{"compound": "O vacancy near the SiO₂/4H-SiC(112̄0) interface", "system": "0.0 Å into the amorphous SiO2 from interface 1, total charge 0, reaction: Si-Si + H2O → Si-OH + H-Si", "method": "r2SCAN + harmonic transition-state theory", "remark": "one path at one site in one model; an end point may not be fully relaxed; may include a change elsewhere in the stack; only H's modes are counted; no tunnelling; not checked against measurements", "kf,H/kf,D at 125 °C": 4.9, "kf,H/kf,D at 400 °C": 2.7, "reverse-rate isotope ratio, H over D, at T = 125 °C": 2.7, "reverse-rate isotope ratio, H over D, at T = 400 °C": 1.9}
{"compound": "a Ge dangling bond (backed by three O) near the interface of GeO2 on Ge(001)", "system": "3.7 Å into the amorphous GeO2 from interface 2, total charge +1, reaction: Ge-H + H on an anion → bare Ge + H2", "method": "r2SCAN + harmonic transition-state theory", "remark": "one path at one site in one model; only H's modes are counted; no tunnelling; not checked against measurements", "kf,H/kf,D at 125 °C": 3.2, "kf,H/kf,D at 400 °C": 2.0}